DFT results

Formula	Space group	Functional	Hole effective mass in the Fröhlich model [m_e]	Electron Fröhlich mass [m_e]
ordered Mg0.5Zn0.5O	Pna2_1, orthorhombic	DFT-r2SCAN	2.9	0.32